VPt7 [I4/mmm] | r²SCAN | nearest neighbours (Pt–Pt): 2.72 Å | nearest neighbours (V–Pt): 2.72 Å
Sr$_{3}$GaTi$_{2}$O$_{9}$ [P$\bar{3}$m1] | r²SCAN | nearest neighbours (Ti–O): 1.92 Å | nearest neighbours (Ga–O): 1.96 Å | nearest neighbours (Sr–O): 2.76 Å
Li3CeSe3 [R-3] | r²SCAN | nearest neighbours (Li–Se): 2.58 Å | nearest neighbours (Ce–Se): 2.97 Å
Sr$_{2}$AgSb [Amm2] | r²SCAN+rVV10 | nearest neighbours (Ag–Sb): 3.01 Å | nearest neighbours (Sr–Ag): 3.36 Å | nearest neighbours (Sr–Sb): 3.36 Å
WNi$_{6}$Al [P4/mmm] | r²SCAN | nearest neighbours (Ni–Ni): 2.51 Å | nearest neighbours (W–Ni): 2.51 Å | nearest neighbours (Ni–Al): 2.52 Å
Y$_{5}$AgGa$_{2}$ [I4/mcm] | r²SCAN | nearest neighbours (Ga–Ga): 2.59 Å | nearest neighbours (Y–Ga): 3.01 Å | nearest neighbours (Y–Ag): 3.20 Å
BaMnGa$_{2}$Ge [P4/mmm] | r²SCAN | nearest neighbours (Mn–Ge): 2.38 Å | nearest neighbours (Mn–Ga): 2.41 Å | nearest neighbours (Ba–Ga): 3.39 Å
Ti6FeP2 [P-62m] | r²SCAN | nearest neighbours (Ti–Fe): 2.38 Å | nearest neighbours (Ti–P): 2.59 Å
MgZrPt$_{4}$Zn$_{2}$ [P4/mmm] | r²SCAN | nearest neighbours (Mg–Pt): 2.72 Å | nearest neighbours (Pt–Zn): 2.72 Å | nearest neighbours (Zr–Pt): 2.76 Å
Ti$_{4}$Mn$_{3}$Cu [P4/mmm] | r²SCAN | nearest neighbours (Ti–Mn): 2.54 Å | nearest neighbours (Ti–Cu): 2.67 Å
Dy2ErLi3Se6 [No. 12] | r²SCAN | nearest neighbours (Er–Se): 2.83 Å | nearest neighbours (Li–Se): 2.83 Å | nearest neighbours (Dy–Se): 2.85 Å
Hf$_{2}$AlB$_{6}$ [P6/mmm] | r²SCAN | nearest neighbours (B–B): 1.77 Å | nearest neighbours (Al–B): 2.46 Å | nearest neighbours (Hf–B): 2.48 Å
Rb2ZnP2Se6 [P-1] | r²SCAN+rVV10 | nearest neighbours (P–Se): 2.13 Å | nearest neighbours (Zn–Se): 2.46 Å | nearest neighbours (Rb–Se): 3.45 Å
MnPaCl$_{6}$ [P$\bar{3}$1m] | r²SCAN+U+rVV10 | nearest neighbours (Mn–Cl): 2.56 Å | nearest neighbours (Pa–Cl): 2.65 Å
CrMn$_{3}$Rh$_{12}$ [P4/mmm] | r²SCAN | nearest neighbours (Cr–Rh): 2.65 Å | nearest neighbours (Rh–Rh): 2.65 Å | nearest neighbours (Mn–Rh): 2.68 Å
Sr$_{4}$Co$_{3}$C$_{5}$ [P$\bar{1}$] | r²SCAN | nearest neighbours (C–C): 1.30 Å | nearest neighbours (Co–C): 1.82 Å | nearest neighbours (Sr–C): 2.71 Å
KLiCuF$_{6}$ [C2/m] | r²SCAN | nearest neighbours (Cu–F): 1.77 Å | nearest neighbours (Li–F): 1.80 Å | nearest neighbours (K–F): 2.63 Å
Hf$_{2}$Ni$_{3}$Cu$_{4}$ [C2/m] | r²SCAN | nearest neighbours (Ni–Ni): 2.36 Å | nearest neighbours (Cu–Cu): 2.43 Å | nearest neighbours (Hf–Cu): 2.77 Å
Ce$_{3}$Tb$_{5}$N$_{8}$ [R$\bar{3}$m] | r²SCAN | nearest neighbours (Tb–N): 2.48 Å | nearest neighbours (Ce–N): 2.49 Å
Nb$_{2}$Ir$_{2}$SnSi [Pm] | r²SCAN | nearest neighbours (Nb–Ir): 2.51 Å | nearest neighbours (Ir–Si): 2.53 Å | nearest neighbours (Ir–Sn): 2.64 Å
Sc2AgSn3 [C2/c] | r²SCAN | nearest neighbours (Ag–Sn): 2.94 Å | nearest neighbours (Sc–Sn): 2.99 Å
K$_{2}$ZrW$_{3}$O$_{12}$ [R$\bar{3}$m] | r²SCAN | nearest neighbours (W–O): 1.88 Å | nearest neighbours (Zr–O): 2.08 Å | nearest neighbours (K–O): 2.85 Å
C$_{15}$H$_{19}$IN$_{2}$O$_{2}$S [P$\bar{1}$] | r²SCAN+rVV10 | nearest neighbours (H–N): 1.03 Å | nearest neighbours (C–H): 1.08 Å | nearest neighbours (C–N): 1.35 Å | nearest neighbours (C–C): 1.38 Å | nearest neighbours (O–S): 1.43 Å | nearest neighbours (H–I): 2.57 Å
PdPt3Zn7 [Cmcm] | r²SCAN | nearest neighbours (Pt–Zn): 2.57 Å | nearest neighbours (Zn–Zn): 2.57 Å | nearest neighbours (Pd–Zn): 2.59 Å